Computed values

tetragonal WIr2O6 (P4_2/mnm) was studied in r²SCAN, intrinsic part, bands filled at 300 K, where its spin Hall conductivity (r2SCAN) equals -16 ħ/e S/cm and its r2SCAN spin Hall conductivity with spin polarization parallel to the spin current equals 1 ħ/e S/cm.
Within DFT-r2SCAN, tetragonal Zr2N (I4_1/amd) is found to have a mass density of 6.62 g cm⁻³, an energy relative to competing phases of 5 meV/atom, an E_coh per atom of 6.76 eV atom⁻¹ and a total DOS at the Fermi energy of 0.41 per eV per atom.